Computed values

Task: estimate the r2SCAN+rVV10 result for the reaction Ge2H6 → GeH2(GeH3)* + H* on p(2×2) asymmetric-dimer structure of clean Si(100) (1.18 nm² cell).
Answer: d_TS(Ge–Si) of the bond formed in the reaction 3.18 angstrom, d_TS(H–Si) of the bond formed in the reaction 1.87 angstrom, Ge–H separation at the saddle point for the bond that breaks 1.65 angstrom and lower bound on the magnitude of the imaginary vibrational frequency at the transition state 74 cm-1

Q: What does r2SCAN+rVV10 give for the reaction GeCl4(g) → GeCl3* + Cl* (dissociative adsorption; GeCl3 goes to the Si atom and Cl to the Ge atom) at neighbouring atoms of two dimers in one row (bare Si and bare Ge) on otherwise H-covered Si(001) with a (2×1) reconstruction (2.36 nm² cell)?
A: The transition-state interatomic distance of the Ge–Si bond made in the reaction is 2.96 angstrom, the transition-state interatomic distance of the Cl–Ge bond made in the reaction is 3.49 angstrom, the transition-state interatomic distance of the Ge–Cl bond broken in the reaction is 2.17 angstrom and the lower bound on the imaginary vibrational wavenumber of the transition state is 83 cm-1.